PBEsol predicts that Ni<sub>2</sub>Co<sub>2</sub>RuSi<sub>10</sub> [R3m, no. 160] (+1.2% [0001] uniaxial strain) has a calculated band gap E<sub>g</sub> of 0.0 eV.

SevenNet-l3i5 (machine-learned potential) predicts that ZnCdSeTe [Pmm2, no. 25] has a compression modulus of 44 GPa.

r2SCAN gives Sn<sub>4</sub>Rh [P3<sub>1</sub>21, no. 152] (under 2 GPa pressure) a ΔV/V of -2.316 %.

PBEsol predicts that Al<sub>4</sub>Nb<sub>2</sub>Y [I4/mmm, no. 139] has a frequency of the lowest Γ-point optical mode (negative values denote imaginary frequencies) of 129.9 1/cm.